Calculated properties

Within PET-OMAD-S (machine-learned potential), Cr3Ge [Pm-3n] (-2% biaxial strain in the (001) plane) is found to have an energy relative to the unstrained cell of 15.30 meV/atom and a mean in-plane stress, positive in tension of -10.92 GPa. Within PET-OMat-S (machine-learned potential), CoFe3Ni4Pt4 [No. 25] (+2% uniaxial strain along [100], other dimensions held) is found to have an energy relative to the unstrained cell of 3.773 meV/atom and a uniaxial stress, positive in tension of 4.779 GPa. 3C-aluminum nitride (+1.5% uniaxial strain along [111]) was studied in GGA-PBE, where its energy relative to the unstrained cell equals 3.015 meV/atom and its uniaxial stress, positive in tension equals 6.105 GPa. Within PET-MAD-S 1.6 (machine-learned potential), Al2Ga4InN8Y [No. 6] (+2.4% uniaxial strain along [100], other dimensions held) is found to have an energy relative to the unstrained cell of 6.300 meV/atom and a uniaxial stress, positive in tension of 6.752 GPa.